* M-phase (P21/c) HfO2 (010) film with 6 layers of metal ions and vacuum on both sides, H2O coverage of 1 per 26 Å² on each side: one-shot HSE06 on r2SCAN+rVV10 orbitals and geometries (remark: not checked against measurements; sensitive to the arrangement of H; the k-mesh can miss a band edge) ionization energy of the surface with the higher vacuum level 7.89 eV, ionization energy (IE) on the side with the lower vacuum energy 7.60 eV, E_vac − E_CBM at the surface with the higher vacuum level 1.92 eV, electron affinity relative to the lower of the film's two vacuum levels 1.62 eV, computed electronic band gap (counting any surface states) 6.0 eV
* M-phase (P21/c) ZrO2 (110) film with 8 layers of metal ions and vacuum on both sides, under -1.5% biaxial strain, clean surfaces: HSE06 on r2SCAN+rVV10 geometries (remark: this method missed its lab check; the k-mesh can miss a band edge) ionisation energy from the bulk band edge (mean of both faces) 6.85 eV
* a free-standing (001) film of 2 cation layers cut from monoclinic (P21/c) Hf0.5Zr0.5O2, Hf and Zr in alternate planes, with 2 H2O taken up on each face per 27 Å² cell: HSE06 on r2SCAN+rVV10 geometries (remark: this method missed its lab check; sensitive to the arrangement of H; the k-mesh can miss a band edge) ionisation energy from the bulk band edge (face with the higher vacuum level) 7.16 eV, ionization energy from the bulk VBM at the surface with the lower vacuum level 6.90 eV
* a free-standing (101) film of 6 cation layers cut from rutile (P42/mnm) SnO2, with 1 × (O replaced by 2 Cl) on each face per 27 Å² cell: one-shot HSE06 on r2SCAN+rVV10 orbitals and geometries (remark: this method missed its lab check; the k-mesh can miss a band edge) ionisation energy from the bulk band edge (mean of both faces) 9.32 eV